Relaxed structures from a DFT study of Al(CH3)2 adsorbed on Al/Sc-terminated Al3Sc(111) precovered with 2.5 Me-amd per nm²

They can include metastable forms and reference structures, such as a clean host or a free molecule. Learned potentials proposed many of the starting structures, and made any amorphous part.

A slab (Al85C22H51N10Sc28), relaxed in rev-vdW-DF2 with the first 56 atoms held:
196
Lattice="15.3199 0 0 -7.66 13.2674 0 0 0 25" pbc="T T F"
Sc 0 0 6
Al 7.66 0 6
Al 2.736 0.948 6
Al 10.396 0.948 6
Sc 5.471 1.895 6
Al 13.131 1.895 6
Al 0.547 2.843 6
Al 8.207 2.843 6
Al 3.283 3.791 6
Sc 10.943 3.791 6
Al -1.641 4.738 6
Al 6.019 4.738 6
Sc 1.094 5.686 6
Al 8.754 5.686 6
Al -3.83 6.634 6
Al 3.83 6.634 6
Al -1.094 7.581 6
Sc 6.566 7.581 6
Al 1.641 8.529 6
Al 9.301 8.529 6
Sc -3.283 9.477 6
Al 4.377 9.477 6
Al -0.547 10.424 6
Al 7.113 10.424 6
Al -5.471 11.372 6
Sc 2.189 11.372 6
Al -2.736 12.32 6
Al 4.924 12.32 6
Al 6.019 0.316 8.364
Al 13.678 0.316 8.364
Al 1.094 1.264 8.364
Sc 8.754 1.264 8.364
Al 3.83 2.211 8.364
Al 11.49 2.211 8.364
Sc -1.094 3.159 8.364
Al 6.566 3.159 8.364
Al 1.641 4.107 8.364
Al 9.301 4.107 8.364
Sc 4.377 5.054 8.364
Al 12.037 5.054 8.364
Al -0.547 6.002 8.364
Al 7.113 6.002 8.364
Al 2.189 6.95 8.364
Sc 9.848 6.95 8.364
Al -2.736 7.897 8.364
Al 4.924 7.897 8.364
Sc 0 8.845 8.364
Al 7.66 8.845 8.364
Al -4.924 9.793 8.364
Al 2.736 9.793 8.364
Al -2.189 10.74 8.364
Sc 5.471 10.74 8.364
Al 0.547 11.688 8.364
Al 8.207 11.688 8.364
Sc -4.377 12.636 8.364
Al 3.283 12.636 8.364
Al 7.052 1.592 10.687
Sc 2.235 2.545 10.697
Al 12.575 3.503 10.716
Sc 7.692 4.424 10.727
Al 2.728 5.405 10.738
Sc -2.168 6.314 10.719
Al 8.19 7.273 10.747
Al -4.378 8.184 10.707
Al 6.017 9.133 10.723
Al -1.627 9.176 10.68
Al -3.832 11.05 10.674
Al 3.793 11.076 10.717
Al -6.06 12.945 10.687
Al 4.335 0.563 10.83
Sc 12.063 0.663 10.777
Al -0.541 1.608 10.775
Al 9.844 2.496 10.826
Al 4.911 3.54 10.805
Al 0.007 4.409 10.77
Al 10.388 5.404 10.806
Al 5.474 6.312 10.768
Al 0.524 7.268 10.761
Sc 3.272 8.226 10.759
Al 1.043 10.07 10.798
Al 6.516 11.935 10.825
Sc -1.087 12.037 10.806
Al 1.627 12.962 10.786
Sc 8.759 10.074 10.864
Sc -3.291 9.478 12.941
Al 2.605 0.919 13.038
Al 0.61 2.888 13.044
Al 4.505 9.537 13.009
Al -5.308 11.464 13.002
Al 8.086 2.739 13.052
Al 6.07 4.803 13.067
Al 3.822 6.554 13.145
Al -3.736 6.713 13.099
Al -1.085 7.644 13.146
Al -0.707 10.362 13.11
Sc 2.139 11.307 13.146
Al 4.769 12.28 13.106
Sc 7.625 13.261 13.116
Al 10.423 1.007 13.244
Sc 5.406 1.883 13.154
Al 13.253 1.922 13.216
Al 3.272 3.83 13.249
Sc 10.961 3.83 13.161
Al -1.625 4.647 13.204
Sc 1.078 5.695 13.171
Al 8.775 5.718 13.227
Sc 6.597 7.607 13.275
Al 1.661 8.446 13.278
Al 7.096 10.428 13.262
Al 0.114 13.255 13.25
Al 9.368 8.458 13.403
Al -2.761 12.284 13.362
N 4.883 0.44 14.74
N 13.913 0.809 14.711
N 10.333 2.332 14.706
N 4.075 2.775 14.69
N 9.543 4.653 14.666
N 1.692 9.8 14.687
N 7.163 11.78 14.673
C 3.676 1.333 14.768
C 9.128 3.221 14.756
C 0.447 10.646 14.801
N 0.788 12.102 14.756
C 5.919 12.62 14.791
H 2.055 5.403 15.317
Al -0.71 6.04 15.326
N 7.153 7.812 15.423
N 9.305 8.637 15.354
H -4.234 9.745 15.379
H 5.16 7.172 15.543
H 3.275 8.8 15.641
H -0.759 2.543 15.718
H 4.716 4.503 15.7
H 10.265 6.324 15.704
H 8.883 11.103 15.669
H 9.312 0.435 15.817
H 11.85 1.433 15.835
H 2.404 0.007 15.916
C 2.756 1.048 15.945
C 14.395 1.473 15.933
H 1.888 1.721 15.903
H 7.779 1.957 15.909
C 11.16 2.276 15.919
C 8.198 2.972 15.943
C 4.402 3.474 15.942
H 7.359 3.685 15.893
C 9.843 5.335 15.932
C 1.155 5.57 15.946
H -0.602 9.142 15.947
C 2.388 9.396 15.918
C 7.888 11.499 15.917
H -1.217 12.87 15.853
C 5.508 0.143 16.034
C -0.405 10.224 15.998
H -1.38 10.733 15.993
H 4.917 11.12 15.969
C 5.103 12.205 16.012
C 1.317 12.675 16.003
H 4.13 12.712 16.034
H 11.776 3.183 16.065
C 8.257 8.192 16.065
C -4.826 9.102 16.06
C 6.005 7.384 16.221
H 0.026 1.063 16.302
H -4.173 8.28 16.399
H 2.177 12.11 16.392
H 5.23 3.002 16.494
H 1.027 4.64 16.529
H 10.577 4.794 16.548
H 8.931 5.484 16.54
H 2.743 10.246 16.521
H 7.366 10.746 16.536
H 8.03 12.398 16.535
H 5.751 1.05 16.609
H 3.529 3.542 16.616
H 1.442 6.371 16.649
H 1.753 8.762 16.563
H -2.895 6.514 16.671
H -2.797 12.772 16.668
H 13.664 1.409 16.759
H 10.55 2.128 16.828
H 6.198 6.451 16.782
H 0.558 12.707 16.807
H 3.259 1.21 16.917
H 8.691 3.107 16.923
C -1.842 6.335 16.924
H 5.663 8.164 16.926
H -5.068 9.736 16.93
H 0.09 10.436 16.964
H 5.619 12.422 16.965
H -1.476 7.198 17.507
H -1.797 5.451 17.583
C 8.363 8.127 17.571
H 9.364 7.8 17.878
H 7.63 7.439 18.004
H 8.192 9.121 18.017

A slab (Al85C22H51N10Sc28), relaxed in rev-vdW-DF2 with the first 56 atoms held:
196
Lattice="15.3199 0 0 -7.66 13.2674 0 0 0 25" pbc="T T F"
Sc 0 0 6
Al 7.66 0 6
Al 2.736 0.948 6
Al 10.396 0.948 6
Sc 5.471 1.895 6
Al 13.131 1.895 6
Al 0.547 2.843 6
Al 8.207 2.843 6
Al 3.283 3.791 6
Sc 10.943 3.791 6
Al -1.641 4.738 6
Al 6.019 4.738 6
Sc 1.094 5.686 6
Al 8.754 5.686 6
Al -3.83 6.634 6
Al 3.83 6.634 6
Al -1.094 7.581 6
Sc 6.566 7.581 6
Al 1.641 8.529 6
Al 9.301 8.529 6
Sc -3.283 9.477 6
Al 4.377 9.477 6
Al -0.547 10.424 6
Al 7.113 10.424 6
Al -5.471 11.372 6
Sc 2.189 11.372 6
Al -2.736 12.32 6
Al 4.924 12.32 6
Al 6.019 0.316 8.364
Al 13.678 0.316 8.364
Al 1.094 1.264 8.364
Sc 8.754 1.264 8.364
Al 3.83 2.211 8.364
Al 11.49 2.211 8.364
Sc -1.094 3.159 8.364
Al 6.566 3.159 8.364
Al 1.641 4.107 8.364
Al 9.301 4.107 8.364
Sc 4.377 5.054 8.364
Al 12.037 5.054 8.364
Al -0.547 6.002 8.364
Al 7.113 6.002 8.364
Al 2.189 6.95 8.364
Sc 9.848 6.95 8.364
Al -2.736 7.897 8.364
Al 4.924 7.897 8.364
Sc 0 8.845 8.364
Al 7.66 8.845 8.364
Al -4.924 9.793 8.364
Al 2.736 9.793 8.364
Al -2.189 10.74 8.364
Sc 5.471 10.74 8.364
Al 0.547 11.688 8.364
Al 8.207 11.688 8.364
Sc -4.377 12.636 8.364
Al 3.283 12.636 8.364
Al -0.559 1.584 10.679
Al 7.073 1.57 10.734
Al 4.937 3.513 10.737
Al 12.539 3.472 10.705
Al 2.743 5.377 10.713
Sc -2.131 6.328 10.71
Al 8.181 7.267 10.741
Al -4.337 8.197 10.728
Sc 3.326 8.231 10.718
Al -1.63 9.177 10.745
Al 1.093 10.12 10.74
Al -3.857 11.049 10.743
Al 6.553 12.013 10.699
Al -5.997 12.941 10.712
Al 4.328 0.613 10.761
Sc 2.182 2.534 10.754
Al 9.788 2.469 10.835
Al -0.033 4.361 10.83
Sc 7.691 4.434 10.754
Al 10.389 5.426 10.793
Al 5.501 6.3 10.784
Al 0.552 7.319 10.79
Sc 8.749 10.089 10.786
Al 3.798 11.091 10.752
Sc -1.143 12.001 10.821
Al 1.594 12.943 10.754
Sc 12.012 0.618 10.867
Al 6.013 9.219 10.87
Sc 0.029 0.034 12.954
Al 13.291 1.989 13.017
Al 3.405 3.856 13.028
Al 3.842 6.523 13.007
Al -3.739 6.667 13.046
Al 9.418 8.325 13.026
Al 1.699 8.622 13.007
Al 7.656 0.094 13.132
Sc 5.376 1.886 13.092
Al 8.015 2.812 13.134
Sc 10.858 3.815 13.143
Al -1.756 4.696 13.087
Sc 1.092 5.702 13.126
Al -0.52 10.285 13.131
Al -5.45 11.458 13.091
Al 2.687 0.971 13.166
Al 5.997 4.773 13.248
Sc 6.551 7.662 13.229
Sc -3.277 9.506 13.192
Al 4.378 9.591 13.183
Al 7.103 10.558 13.241
Al 10.305 0.968 13.284
Al -1.093 7.608 13.305
Sc 2.192 11.416 13.263
Al 0.543 2.804 13.353
Al 8.654 5.705 13.37
Al 4.972 12.336 13.406
Al -2.699 12.3 13.479
N 10.406 2.314 14.699
N 0.61 4.22 14.699
N 9.543 4.629 14.749
N -0.241 6.538 14.715
C 9.18 3.176 14.828
C -0.609 5.089 14.793
N 4.956 8.677 14.938
N 7.167 9.417 14.95
H 2.916 8.281 15.224
H 9.094 10.216 15.213
H 14.389 0.219 15.41
N 2.832 11.473 15.424
N 4.952 12.375 15.367
H 5.631 2.587 15.501
N -3.314 9.893 15.5
H 0.901 10.698 15.539
H 6.731 0.018 15.643
Al 3.782 0.599 15.58
H 12.14 1.598 15.642
H -3.62 7.823 15.595
C 6.145 8.786 15.573
N -2.735 12.179 15.555
H 2.244 3.329 15.67
H 0.336 8.288 15.72
H 10.117 6.374 15.753
C 3.863 8.132 15.76
C 8.376 9.595 15.767
C 11.173 2.046 15.919
C 1.408 4.004 15.913
H 8.044 1.785 16.035
H -1.757 3.686 15.973
C -1.48 4.75 15.999
C 9.87 5.329 15.996
H -2.402 5.352 15.984
H 3.974 7.051 15.951
C 0.142 7.228 15.954
H 8.865 8.632 15.986
C 8.368 2.836 16.068
H 7.474 3.472 16.132
C 3.936 11.851 16.067
C 6.141 12.829 16.078
C 4.943 2.092 16.219
C -3.193 10.991 16.183
C 1.723 10.969 16.223
H -0.786 11.584 16.152
C -1.424 12.476 16.202
H 1.853 4.933 16.311
C -3.562 8.675 16.283
H 1.056 6.817 16.419
H 6.8 12.002 16.395
H 1.398 0.991 16.512
H 11.385 2.961 16.495
H 10.737 4.9 16.527
H -5.902 12.524 16.541
H 10.652 1.334 16.589
H 4.271 2.899 16.559
C 2.189 0.255 16.732
H 0.821 3.527 16.72
H 9.014 5.343 16.698
H -0.663 7.197 16.712
H 3.794 8.67 16.72
H 8.142 10.112 16.715
H 1.968 10.052 16.79
H -4.498 8.725 16.863
H 1.336 11.726 16.93
H 13.561 0.174 16.965
H 8.952 2.98 16.997
H -0.963 4.943 16.958
C 6.328 8.201 16.953
H -2.733 8.493 16.99
H 5.574 1.803 17.077
H 5.688 7.327 17.103
H 7.363 7.89 17.123
H -1.527 12.79 17.254
C 4.076 11.707 17.566
H 6.069 8.946 17.728
C -3.433 11.041 17.672
H 2.419 0.33 17.81
H 5.09 11.377 17.835
H -4.426 10.632 17.914
H 3.357 10.997 17.986
H -3.388 12.067 18.05
H 3.914 12.679 18.063
H -2.694 10.431 18.217

A slab (Al85C22H51N10Sc28), relaxed in rev-vdW-DF2 with the first 56 atoms held:
196
Lattice="15.3199 0 0 -7.66 13.2674 0 0 0 25" pbc="T T F"
Sc 0 0 6
Al 7.66 0 6
Al 2.736 0.948 6
Al 10.396 0.948 6
Sc 5.471 1.895 6
Al 13.131 1.895 6
Al 0.547 2.843 6
Al 8.207 2.843 6
Al 3.283 3.791 6
Sc 10.943 3.791 6
Al -1.641 4.738 6
Al 6.019 4.738 6
Sc 1.094 5.686 6
Al 8.754 5.686 6
Al -3.83 6.634 6
Al 3.83 6.634 6
Al -1.094 7.581 6
Sc 6.566 7.581 6
Al 1.641 8.529 6
Al 9.301 8.529 6
Sc -3.283 9.477 6
Al 4.377 9.477 6
Al -0.547 10.424 6
Al 7.113 10.424 6
Al -5.471 11.372 6
Sc 2.189 11.372 6
Al -2.736 12.32 6
Al 4.924 12.32 6
Al 6.019 0.316 8.364
Al 13.678 0.316 8.364
Al 1.094 1.264 8.364
Sc 8.754 1.264 8.364
Al 3.83 2.211 8.364
Al 11.49 2.211 8.364
Sc -1.094 3.159 8.364
Al 6.566 3.159 8.364
Al 1.641 4.107 8.364
Al 9.301 4.107 8.364
Sc 4.377 5.054 8.364
Al 12.037 5.054 8.364
Al -0.547 6.002 8.364
Al 7.113 6.002 8.364
Al 2.189 6.95 8.364
Sc 9.848 6.95 8.364
Al -2.736 7.897 8.364
Al 4.924 7.897 8.364
Sc 0 8.845 8.364
Al 7.66 8.845 8.364
Al -4.924 9.793 8.364
Al 2.736 9.793 8.364
Al -2.189 10.74 8.364
Sc 5.471 10.74 8.364
Al 0.547 11.688 8.364
Al 8.207 11.688 8.364
Sc -4.377 12.636 8.364
Al 3.283 12.636 8.364
Al -0.572 1.581 10.682
Al 7.075 1.575 10.734
Sc 2.166 2.536 10.733
Al 4.935 3.503 10.742
Al 12.532 3.467 10.702
Sc 7.695 4.437 10.74
Al 2.738 5.371 10.71
Sc -2.141 6.327 10.713
Al 8.176 7.275 10.723
Al -4.336 8.2 10.721
Sc 3.322 8.223 10.719
Al -1.634 9.181 10.73
Al 1.095 10.116 10.733
Al 6.567 12.004 10.713
Al -5.989 12.962 10.728
Al 4.34 0.646 10.77
Al 9.797 2.466 10.825
Al -0.044 4.361 10.825
Al 10.388 5.432 10.8
Al 5.497 6.295 10.771
Al 0.543 7.316 10.789
Sc 8.762 10.097 10.818
Al -3.857 11.088 10.771
Al 3.803 11.083 10.758
Sc -1.132 12.012 10.807
Al 1.604 12.942 10.752
Sc 12.019 0.606 10.862
Al 6.014 9.217 10.868
Sc 0.027 0.016 12.973
Al 13.282 1.973 13.024
Al 3.385 3.838 13.001
Al 3.831 6.5 12.994
Al 9.414 8.303 13.011
Al 1.677 8.613 12.994
Al 7.707 0.094 13.095
Al 8.039 2.816 13.095
Sc 10.861 3.805 13.14
Al -1.768 4.689 13.073
Sc 1.079 5.69 13.127
Al -3.739 6.678 13.083
Sc -3.299 9.51 13.117
Al -0.557 10.274 13.106
Al 2.678 0.935 13.167
Sc 5.391 1.888 13.215
Al 6.009 4.773 13.188
Sc 6.542 7.639 13.21
Al 4.362 9.569 13.186
Al -5.452 11.431 13.187
Al 10.322 0.961 13.281
Al -1.109 7.607 13.307
Al 7.093 10.517 13.284
Sc 2.186 11.396 13.266
Al 0.535 2.783 13.35
Al 8.666 5.696 13.351
Al -2.627 12.332 13.422
Al 4.968 12.316 13.424
N 10.396 2.308 14.702
N 0.578 4.2 14.695
N 9.552 4.629 14.74
N -0.255 6.526 14.708
C 9.178 3.178 14.81
C -0.635 5.079 14.78
N 4.878 8.619 14.94
N 7.119 9.245 14.954
H 2.826 8.286 15.22
H 9.087 9.893 15.195
H 14.369 0.172 15.445
N 2.813 11.403 15.437
N 4.917 12.35 15.386
N 5.036 1.619 15.508
H -2.991 8.78 15.473
N -2.476 12.536 15.524
H 4.908 3.714 15.623
C 6.068 8.657 15.573
H 0.916 10.55 15.556
H -1.156 10.899 15.593
Al -4.092 11.303 15.555
H 12.098 1.557 15.67
H 2.088 3.157 15.696
H 10.26 6.334 15.746
C 3.77 8.082 15.743
H 0.4 8.239 15.726
C 8.344 9.314 15.759
C 11.135 2.019 15.934
C 1.353 3.948 15.915
H -2.438 5.369 15.945
H 3.843 6.99 15.89
H 8.78 8.318 15.946
H -0.388 12.482 15.89
H 7.961 1.807 15.97
C 8.32 2.848 16.023
H 7.45 3.518 16.047
H -1.815 3.692 15.951
C -1.525 4.754 15.975
C 9.892 5.322 15.989
C 0.107 7.203 15.96
C 3.911 11.797 16.08
C -1.282 11.871 16.093
C 6.096 12.802 16.111
C 5.035 0.511 16.184
C -3.454 9.504 16.182
C 1.729 10.845 16.237
C 4.842 2.847 16.293
H 1.919 4.831 16.266
H 11.352 2.924 16.523
H 0.957 6.724 16.479
H -6.445 11.95 16.478
H 6.734 11.969 16.455
H 2.305 0.055 16.586
H 10.59 1.308 16.587
H 10.688 4.819 16.561
H -4.307 8.966 16.63
H 0.718 3.588 16.745
H 9.013 5.431 16.654
H -0.742 7.251 16.667
H 3.725 8.58 16.726
H 8.169 9.827 16.719
C -5.415 12.23 16.732
H 3.852 2.86 16.776
H 2.015 9.933 16.789
H -1.021 4.947 16.941
C 6.222 8.035 16.94
H 13.506 0.163 16.985
H 8.876 2.975 16.972
H 5.581 7.153 17.047
H -2.697 9.631 16.978
H 1.321 11.572 16.961
H 5.606 2.947 17.081
H 7.253 7.726 17.133
H -1.363 11.69 17.178
C 4.06 11.64 17.577
C 4.907 0.492 17.689
H 5.934 8.756 17.727
H 5.074 11.303 17.836
H -5.263 12.018 17.806
H 4.05 1.101 18.01
H 3.341 10.931 17.997
H 3.908 12.609 18.082
H -2.897 12.744 18.071
H 5.805 0.924 18.163
